Crystal	Case	Method	Remark	Change in ionisation energy from the bare film (from the bulk band edge, mean of both faces) [eV]
freestanding ZrO2 membrane with (110) faces and 6 cation layers, derived from the tetragonal P42/nmc polymorph	indexed on a 3.6 × 3.6 × 5.2 Å cell, with 1 NH3 taken up on each face per 26 Å² cell	HSE06 on r²SCAN+rVV10 geometries	not checked against measurements; the bare film is only metastable; it may have no barrier to the lower form; sensitive to the arrangement of H; only metastable	-1.43
slab model of the antipolar orthorhombic Pbca HfO2 (210) surface (free-standing, 8 cation layers)	indexed on a 10.0 × 5.2 × 5.0 Å cell, with 6 H2O taken up on each face per 73 Å² cell	one-shot HSE06 on r²SCAN+rVV10 orbitals and geometries	not checked against measurements; sensitive to the arrangement of H	-0.01
free-standing Hf0.5Zr0.5O2 slab (parent phase: polar orthorhombic Pca21, orientation: (011), cation layers: 8)	polar axis c, Hf and Zr in alternate planes, with 1 × (O²⁻ added on the positive face and O²⁻ taken off on the negative face) per 37 Å² cell	r²SCAN+rVV10	not checked against measurements; the bare film is only metastable; it may have no barrier to the lower form; only metastable	0.25